With r²SCAN, we obtain for a carbon-on-arsenic substitution adjacent to an oxygen-on-arsenic substitution (C_As–O_As) in AlAs (aluminum arsenide) (charge 0, Cs symmetry, local vibrational mode: the 3rd highest of 12 found about its light atoms, mainly a stretch of Al-C) (remark: further local modes may be missing) a fraction of the mode's kinetic energy localized on the defect's C atom of 0.81, a fraction of the mode's kinetic energy on one Al atom 2.05 Å from the defect C atom of 0.11, a fraction of the mode's kinetic energy on one Al atom 1.95 Å from the defect C atom of 0.03, a kinetic energy distribution (KED) fraction for the more strongly contributing of 2 Al atoms located 2.04 Å from the defect C of 0.02, a fraction of the mode's kinetic energy on an Al atom 2.04 Å from the defect's C (smaller fraction of 2 such atoms) of 0.02 and a tilt of the defect C atom's oscillation direction away from ⟨111⟩ of 6 deg.

With r²SCAN, we obtain for Si on Sb's site next to interstitial H in zinc-blende GaSb [F-43m] (charge 0, C3v symmetry, local vibrational mode: the highest of 4, mainly a stretch of Si-H) a fraction of the mode's kinetic energy localized on the defect's H atom of 0.98 and a tilt of the defect H atom's oscillation direction away from ⟨111⟩ of 0 deg.

Calculations on Mg on Ga's site next to interstitial H in zinc-blende GaAs [F-43m] (charge 0, Cs symmetry, local vibrational mode: the 2nd highest of 5) with r²SCAN (remark: the cell may be too small; less sure, as it changed much with one k-point) yield a fraction of the mode's kinetic energy localized on the defect's H atom of 0.90, a fraction of the mode's kinetic energy localized on the defect's Mg atom of 0.06, a fraction of the mode's kinetic energy on one As atom 1.51 Å from the defect H atom of 0.03 and a tilt of the defect H atom's oscillation direction away from ⟨100⟩ of 24 deg.

Calculations on a silicon-on-yttrium substitution adjacent to an oxygen vacancy (Si_Y–V_O) in cubic yttrium oxide (charge +1, C1 symmetry, local vibrational mode: the highest of 3) with r²SCAN yield a fraction of the mode's kinetic energy localized on the defect's Si atom of 0.29, a kinetic energy distribution (KED) fraction for the more strongly contributing of 2 O atoms located 1.73 Å from the defect Si of 0.23, a fraction of the mode's kinetic energy on an O atom 1.73 Å from the defect's Si (smaller fraction of 2 such atoms) of 0.21, a fraction of the mode's kinetic energy on a nearby O atom of 0.02 and a tilt of the defect Si atom's oscillation direction away from ⟨110⟩ of 11 deg.

With r²SCAN, we obtain for a titanium-on-silicon substitution adjacent to a carbon self-interstitial (Ti_Si–Cᵢ) in 4H-silicon carbide (4H polytype, charge -1, Cs symmetry, local vibrational mode: the highest of 3, an asymmetric C-C-Si stretch) a fraction of the mode's kinetic energy localized on the defect's C atom of 0.62, a fraction of the mode's kinetic energy on one C atom 1.38 Å from the defect C atom of 0.34, a fraction of the mode's kinetic energy on a Si atom 1.71 Å from the defect's C atom of 0.03 and an angle between the c axis and the displacement of the defect C atom of 79 deg.

With r²SCAN, we obtain for a magnesium-on-indium substitution adjacent to a phosphorus antisite on the indium site (Mg_In–P_In) in InP (indium phosphide) (charge -1, C1 symmetry, local vibrational mode: the 7th highest of 14 found about its light atoms, mostly of atoms other than the defect's P and Mg, in a phonon gap) (remark: further local modes may be missing) a fraction of the mode's kinetic energy localized on the defect's Mg atom of 0.03.

Calculations on Hf on In's site next to N on O's site in bixbyite In2O3 [Ia-3] (charge 0, C1 symmetry, local vibrational mode: the only one) with r²SCAN yield a fraction of the mode's kinetic energy localized on the defect's N atom of 0.71, a normalised kinetic energy distribution (KED) weight of the O atom contributing more to the mode out of 2 nearby of 0.07, a squared amplitude of the normalized mass-weighted eigenvector on a nearby O atom (smaller value of 2 such atoms) of 0.06 and a tilt of the defect N atom's oscillation direction away from ⟨110⟩ of 8 deg.

With r²SCAN, we obtain for As on B's site next to interstitial H in cubic BAs [F-43m] (charge -1, C3v symmetry, local vibrational mode: the 2nd highest of 2, a bend or wag of H across its bond to As, 2-fold degenerate) a fraction of the mode's kinetic energy localized on the defect's H atom of 0.99.

Calculations on a nitrogen self-interstitial adjacent to a nitrogen self-interstitial (Nᵢ–Nᵢ) in GaN (gallium nitride) (charge +1, C1 symmetry, local vibrational mode: the 4th highest of 7) with r²SCAN (remark: may lie within the host's longitudinal optical band) yield a mode KE fraction on an N neighbour at 1.40 Å from the defect N (higher value of 2 such neighbours) of 0.53, a mode KE fraction on an N neighbour at 1.40 Å from the defect N (lower value of 2 such neighbours) of 0.17, a fractional contribution of one of the defect's two nitrogen atoms to the kinetic energy of the mode of 0.11 and an E_kin(atom)/E_kin(mode) for the other of the two N atoms in the defect of 0.07.

Calculations on F on O's site next to interstitial H in cubic Sc2O3 [Ia-3] (charge 0, C1 symmetry, local vibrational mode: the 3rd highest of 3) with r²SCAN yield a fraction of the mode's kinetic energy localized on the defect's H atom of 0.87, a fraction of the mode's kinetic energy on one O atom 2.31 Å from the defect H atom of 0.02, a fraction of the mode's kinetic energy on one O atom 2.44 Å from the defect H atom of 0.02 and a tilt of the defect H atom's oscillation direction away from ⟨111⟩ of 7 deg.

Calculations on hydrogen in an interstitial position adjacent to hydrogen in an interstitial position (Hᵢ–Hᵢ) in ZnTe (zinc telluride) (charge 0, nearly D2d symmetry, local vibrational mode: the 4th highest of 4, a hindered rotation of H2, far from harmonic, degenerate, in a phonon gap) with r²SCAN yield a fractional contribution of one of the defect's two hydrogen atoms to the kinetic energy of the mode of 0.23, a normalized kinetic energy distribution (KED) weight of the Zn atom contributing most to the mode out of 4 nearby of 0.12, a mode kinetic energy fraction on the 2nd-largest contributor of 4 nearby Zn atoms of 0.10, an E_kin(atom)/E_kin(mode) for the other of the two H atoms in the defect of 0.10, a fraction of the mode's kinetic energy on a nearby Te atom of 0.10 and a mode kinetic energy fraction on the 3rd-largest contributor of 4 nearby Zn atoms of 0.08.

With r²SCAN, we obtain for a carbon-on-oxygen substitution adjacent to a niobium-on-zirconium substitution (C_O–Nb_Zr) in monoclinic zirconia (charge +3, at a 3-fold site of O, C1 symmetry, local vibrational mode: the only one) a fraction of the mode's kinetic energy localized on the defect's C atom of 0.76, a fraction of the mode's kinetic energy on one O atom 1.48 Å from the defect C atom of 0.11, a fraction of the mode's kinetic energy on one O atom 1.50 Å from the defect C atom of 0.07 and a fraction of the mode's kinetic energy on a Nb atom 2.03 Å from the defect's C atom of 0.02.

With r²SCAN, we obtain for C on Al's site in wurtzite AlN [P63mc] (charge 0, Cs symmetry, local vibrational mode: the 3rd highest of 3, mostly of atoms other than the defect's C, in a phonon gap) a kinetic energy distribution (KED) fraction for the more strongly contributing of 2 N atoms located 1.50 Å from the defect C of 0.40, a fraction of the mode's kinetic energy on an N atom 1.50 Å from the defect's C (smaller fraction of 2 such atoms) of 0.22 and a fraction of the mode's kinetic energy on a nearby Al atom of 0.13.

With r²SCAN, we obtain for a boron-on-silicon substitution adjacent to a silicon vacancy (B_Si–V_Si) in zinc-blende SiGe (an ordered alloy, charge 0, Cs symmetry, local vibrational mode: the 2nd highest of 3) (remark: the cell may be too small; may depend on the cell's size and k-points) a fraction of the mode's kinetic energy localized on the defect's B atom of 0.93, a fraction of the mode's kinetic energy on a Ge atom 2.14 Å from the defect's B atom (larger fraction of 2 such atoms) of 0.03, a lesser of the fractional contributions to the mode kinetic energy from the 2 Ge neighbours 2.14 Å away from the B of the defect of 0.03 and a tilt of the defect B atom's oscillation direction away from ⟨110⟩ of 0 deg.

Calculations on a magnesium-on-hafnium substitution adjacent to a nitrogen-on-oxygen substitution (Mg_Hf–N_O) in HfZrO₄ (HZO) [Pc] (polar orthorhombic phase, Hf and Zr in alternate (001) planes, charge +3, at a 3-fold site of O, C1 symmetry, local vibrational mode: the 3rd highest of 3) with r²SCAN yield a fraction of the mode's kinetic energy on one O atom 1.26 Å from the defect N atom of 0.43, a fraction of the mode's kinetic energy on one O atom 1.27 Å from the defect N atom of 0.40 and a fraction of the mode's kinetic energy localized on the defect's N atom of 0.16.

Calculations on a nitrogen-on-phosphorus substitution adjacent to a sulfur-on-phosphorus substitution (N_P–S_P) in GaP (gallium phosphide) (charge +1, Cs symmetry, local vibrational mode: the 2nd highest of 3) with r²SCAN yield a fraction of the mode's kinetic energy localized on the defect's N atom of 0.91 and a tilt of the defect N atom's oscillation direction away from ⟨110⟩ of 0 deg.

Calculations on a beryllium-on-gallium substitution adjacent to hydrogen in an interstitial position (Be_Ga–Hᵢ) in CuAu-I ordered InGaAs₂ [P-4m2] (In and Ga in alternate (001) planes (the real alloy is mostly random), charge 0, Cs symmetry, local vibrational mode: the 6th highest of 6) with r²SCAN (remark: the cell may be too small; may lie within the host's longitudinal optical band) yield a fraction of the mode's kinetic energy localized on the defect's Be atom of 0.74, a fraction of the mode's kinetic energy on one As atom 2.23 Å from the defect Be atom of 0.04 and an angle between the c axis and the displacement of the defect Be atom of 51 deg.

Calculations on a silicon-on-lanthanum substitution adjacent to a silicon-on-lanthanum substitution (Si_La–Si_La) in hexagonal lanthanum oxide (charge 0, C1 but nearly Cs symmetry, local vibrational mode: the highest of 6, mainly a stretch of O-Si) with r²SCAN yield a fraction of the mode's kinetic energy on the defect Si atom that is closer to its nearest O of 0.47, a fraction of the mode's kinetic energy on one O atom 1.64 Å from the defect Si atom of 0.38, a fraction of the mode's kinetic energy on one O atom 1.65 Å from the defect Si atom of 0.10 and an angle between the c axis and the displacement of the defect Si atom with the shorter nearest-O distance of 55 deg.

Calculations on an oxygen vacancy adjacent to hydrogen in an interstitial position (V_O–Hᵢ) in wurtzite beryllium oxide [P6₃mc] (charge -3, C1 symmetry, local vibrational mode: the 3rd highest of 3, a bend or wag of H across its bonds to Be and Be) with r²SCAN yield a fraction of the mode's kinetic energy localized on the defect's H atom of 0.93 and an angle between the c axis and the displacement of the defect H atom of 28 deg.

With r²SCAN, we obtain for a lithium-on-gallium substitution adjacent to a silicon-on-gallium substitution (Li_Ga–Si_Ga) in beta-gallium oxide (charge +1, at a 4-fold site of Ga, C1 symmetry, local vibrational mode: the 3rd highest of 3, mainly a stretch of O-Si) (remark: may lie within the host's longitudinal optical band) a fraction of the mode's kinetic energy on one O atom 1.67 Å from the defect Si atom of 0.63, a fraction of the mode's kinetic energy localized on the defect's Si atom of 0.24 and a fraction of the mode's kinetic energy on one O atom 1.60 Å from the defect Si atom of 0.03.

With r²SCAN, we obtain for a carbon-on-boron substitution adjacent to a magnesium-on-boron substitution (C_B–Mg_B) in h-boron nitride (at the measured lattice, charge +1, C1 symmetry, local vibrational mode: the only one, mainly a stretch of N-C) (remark: may lie within the host's longitudinal optical band) a fraction of the mode's kinetic energy localized on the defect's C atom of 0.47, a fraction of the mode's kinetic energy on one N atom 1.31 Å from the defect C atom of 0.25, a fraction of the mode's kinetic energy on one N atom 1.38 Å from the defect C atom of 0.03 and an angle between the c axis and the displacement of the defect C atom of 84 deg.

With r²SCAN, we obtain for a chlorine-on-selenium substitution adjacent to a lithium-on-zinc substitution (Cl_Se–Li_Zn) in ZnSe (zinc selenide) (charge 0, C3v symmetry, local vibrational mode: the highest of 2, 2-fold degenerate) a fraction of the mode's kinetic energy localized on the defect's Li atom of 0.94.

With r²SCAN, we obtain for O on F's site next to interstitial F in CaF2 [Fm-3m] (charge -1, C3v symmetry, local vibrational mode: the 3rd highest of 3, mostly of atoms other than the defect's O and F) (remark: may lie within the host's longitudinal optical band) a kinetic-energy fraction of the mode on an F neighbour 2.47 Å from the defect's F (largest among 3 such F atoms) of 0.23, a kinetic-energy fraction of the mode on an F neighbour 2.47 Å from the defect's F (2nd largest among 3 such F atoms) of 0.21, a kinetic-energy fraction of the mode on an F neighbour 2.57 Å from the defect's F (largest among 3 such F atoms) of 0.06, a share of the mode's kinetic energy on an F 2.47 Å from the defect's F, the 3rd highest in share of 3 such of 0.05, a kinetic-energy fraction of the mode on an F neighbour 2.57 Å from the defect's F (2nd largest among 3 such F atoms) of 0.03 and a share of the mode's kinetic energy on an F 2.57 Å from the defect's F, the 3rd highest in share of 3 such of 0.03.

With r²SCAN, we obtain for a substitutional nitrogen dopant adjacent to oxygen in an interstitial position (N_Ge–Oᵢ) in Ge (germanium) (at the measured lattice, charge -1, C1 symmetry, local vibrational mode: the 3rd highest of 4) a fraction of the mode's kinetic energy localized on the defect's N atom of 0.91, a fraction of the mode's kinetic energy on a Ge atom 1.76 Å from the defect's O atom of 0.04, a fraction of the mode's kinetic energy on a Ge atom 1.96 Å from the defect's N atom of 0.03 and a tilt of the defect N atom's oscillation direction away from ⟨110⟩ of 24 deg.